According to GGA-PBE, a nanosheet of PtS3SeZr has a formation energy per atom of -0.89 eV per atom.

According to rVV10, N4Nb2TaZr (R-3m, no. 166) (remark: doubtful: it includes the strain energy of another functional's geometry) has a formation energy per atom of -1.15 eV per atom.

At the r²SCAN level, AsIn2Sb (P3m1, no. 156) (remark: doubtful: it includes the strain energy of another functional's geometry) shows a formation energy per atom of -0.29 eV per atom.

According to GGA-PBEsol, AuSbS2 (R-3m) has a formation energy per atom of -0.05 eV per atom.

At the LDA level, Ag6AlSb (Pmm2, no. 25) shows a formation energy per atom of -0.02 eV per atom.

At the GGA-PBE level, Cd2MnS2Se (P3m1, no. 156) (remark: not the ground state) shows a formation energy per atom of -0.57 eV per atom.

According to r²SCAN, Si5Sn3 (Pm, no. 6) has a formation energy per atom of 0.12 eV per atom.

According to PW91, O6SnSr2Ti (Fm-3m, no. 225) (remark: doubtful: it includes the strain energy of another functional's geometry) has a formation energy per atom of -2.69 eV per atom.

According to MACE-MPA-0 (machine-learned potential), Al8Au3Ti (C222, no. 21) has a formation energy per atom of -0.15 eV per atom.

At the GGA-PBEsol level, Pb2AlNbO6 (P4/mmm) shows a formation energy per atom of -2.22 eV per atom.

According to GGA-PBEsol, BNS2Sn4 (P-3m1, no. 164) has a formation energy per atom of 0.13 eV per atom.

According to rev-vdW-DF2, CHfNV (I-4m2, no. 119) (remark: doubtful: it includes the strain energy of another functional's geometry) has a formation energy per atom of -1.15 eV per atom.